First-principles data

monoclinic Ir$_2$SbAsS$_2$ in P2$_1$, (001) facet, thickness t = 5.9 Å by DFT-PBEsol => surface energy 1.3 J/m²
PdPb2 in I4/mcm, Ga substituting for Pb, 1 in 16 by DFT-PBE => density of states within about 0.4 eV of the Fermi level 0.496 states/eV per atom
tetragonal NaLiSc$_2$Te$_4$ in P4/mmm, neutral vacancy on the tellurium sublattice (VTe) (next to 2 Li and 4 Sc), 32-atom simulation cell by DFT-PBE => density of states within about 0.4 eV of the Fermi level 0.218 states/eV per atom
alpha-GeTe, (11$\bar{2}$0) facet, thickness t = 10.4 Å by MACE-MPA-0 (machine-learned potential) => surface energy 0.3 J/m²
AuCu3-type YSn3 in Pm-3m, (111) surface, 5.4 Å film by DFT-PBE => work function 3.9 eV
K2NiF4 in I4/mmm, neutral Ni vacancy, 28-atom cell by DFT-PBEsol => theoretical widest gap near the Fermi level 2.584 eV, theoretical gap between filled and empty levels 0.021 eV
wurtzite CdS in P63mc, (11-20) surface, 4.1 Å film by PBE+D3 => ionization energy 6.1 eV; vs measured: CdS (P63mc): ionisation energy 7.21 eV
Bh CoPt in P-6m2 by DFT-PBEsol => longitudinal speed of sound in a polycrystal 4.984 km/s, transverse speed of sound in a polycrystal 2.597 km/s, elastic Debye temperature 367.3 K
rhombohedral ScTaC$_2$ in R$\bar{3}$m, (11$\bar{2}$0) facet, thickness t = 7.9 Å by DFT-PBEsol => mean distance to the nearest neighbour 2.155 Å, distance between the film's outermost nuclei 6.333 Å, shortest distance between two atoms 2.058 Å
hexagonal SrAlSn in P6$_3$/mmc by DFT-PBEsol => volume 28 Å³ per atom
hexagonal GdCl$_3$ by DFT-PBEsol => magnetic moment 1.8 μB per atom; vs measured: saturation moment per atom 1.75 μB
trigonal Pt$_4$S$_2$SbSe$_5$ in P3m1, well-separated dopants by vdW-DF (remark: doubtful: it includes the strain energy of another functional's geometry) => interaction energy of the pair (negative for attraction) -0.174 eV
AlB2P2As in P3m1, (11-20) surface, 5.0 Å film by DFT-PBEsol => work function 5.3 eV
Sn5Ge5H4, sheet by DFT-PBE => electron affinity 4.2 eV
tetragonal Cu$_2$GeSe$_4$ in I$\bar{4}$2m, (101) facet, thickness t = 14.3 Å by DFT-PBEsol => mean distance to the nearest neighbour 2.327 Å, distance between the film's outermost nuclei 13.29 Å, shortest distance between two atoms 2.260 Å
AlBN2 in P3m1, neutral B vacancy (site 2 of 2), under -2% of biaxial strain in the (0001) plane (on the ordered crystal's own axes), 32-atom cell by DFT-PBEsol => net spin moment of the cell 1 μB, largest spin moment on one atom 0.203 μB
rhombohedral Mo$_2$N in R$\bar{3}$m, (10$\bar{1}$1) facet, thickness t = 7.4 Å by WC (remark: doubtful: it includes the strain energy of another functional's geometry) => surface energy 2.7 J/m²
monoclinic Ge$_3$Si$_7$ in Cm, bismuth-on-germanium substitution (BiGe) (site 1 of 3), 1 of 9 replaced by DFT (LDA) (remark: doubtful: the k-points may have missed a band edge, or a crossing of bands) => theoretical widest gap near the Fermi level 0.424 eV, theoretical gap between filled and empty levels 0.000 eV; vs measured: Si0.7Ge0.3 (alloy, amorphous): optical gap 1.5 eV (film, hydrogenated (a-SiGe:H), Tauc plot)
Sn2SiGe3N8 in Pm by DFT-r2SCAN => mean distance from Ge to its 4 nearest neighbours 1.864 Å, mean distance from Si to its 4 nearest neighbours 1.797 Å
orthorhombic InBeN in Cmce, (001) facet, thickness t = 10.1 Å by DFT-PBEsol => surface energy 1.6 J/m²
rhombohedral Ga$_2$Al$_3$As$_4$Sb in R3m by PET-OMat-S (machine-learned potential) => shear modulus (Hill average) 37.07 GPa, Young's modulus (Hill average) 92.39 GPa, elastic constant C11 116.1 GPa, elastic constant C12 36.36 GPa, elastic constant C13 29.04 GPa, elastic constant C33 124.5 GPa
orthorhombic HfSnS$_4$ in Imma by optB88-vdW (remark: doubtful: it includes the strain energy of another functional's geometry) => formation energy -1.1 eV per atom
monoclinic MgZnO$_2$ in C2/m, (010) facet, thickness t = 4.5 Å by DFT-PBEsol => mean distance to the nearest neighbour 2.033 Å, distance between the film's outermost nuclei 2.947 Å, shortest distance between two atoms 1.985 Å
cubic Mg$_3$CTe in Pm$\bar{3}$m, neutral vacancy on the tellurium sublattice (VTe), relative to the pure elements, supercell of 40 atoms by DFT-PBE (remark: doubtful: it includes the strain energy of another functional's geometry) => formation energy 2.9 eV